DFT results

PET-OMAD-S (machine-learned potential) gives MgS2 (Pa-3) (+2% (001) biaxial strain) a strain energy of 5.745 meV per atom and an average in-plane normal stress (+ tensile, − compressive) of 2.387 GPa.

DFT-HSE06 predicts that AgNaSn2F6 (R3) has a D_calc of 4.920 g/cc, an average nearest-neighbor distance ⟨d_NN⟩ of 2.147 Å, a length of lattice vector a of 6.596 Å, a cell length c of 12.96 Å and a mean distance d_avg of the 4 nearest atoms from the F site of 2.464 Å.

mTASK predicts that IrPSb (P2_1/c) (+3% (001) biaxial strain, out-of-plane dimension fixed) has a computed direct band gap of 1.076 eV.

DFT-PBEsol predicts that BaBr2Ca2I4 (C2) has a K_0 of 19 GPa.

SG4 gives CuMoTiV (F-43m) a K_0 of 187 GPa.

DFT-r2SCAN gives Al2GaLuS6 (R3m) a computed direct band gap of 1.679 eV.

DFT-PBEsol predicts that ordered Cd0.5Zn0.5S0.75Se0.25 (Cmm2) ([010] axis strained uniaxially by +2.4%) has a strain energy of 2.579 meV per atom and a uniaxial stress σ (positive in tension) of 1.521 GPa.

SevenNet-l3i5 (machine-learned potential) gives TiTa2Cr (P4/mmm) (remark: without LO-TO splitting) a highest phonon wavenumber at q = 0 (without LO–TO splitting) of 212 cm-1.

DFT-r2SCAN predicts that HfNiRh2 (P4/mmm) has a volume of 14.3 A^3/atom.

DFT-r2SCAN gives Ag3CuGe2Se2Te4 (P1) an E_f of -0.12 eV per atom.

r2SCAN+D3(BJ) gives FrLuO2 (P63/mmc) an E_f of -2.81 eV per atom.

DFT-PBEsol gives IrPtSi (F-43m) an E_f of -0.69 eV per atom.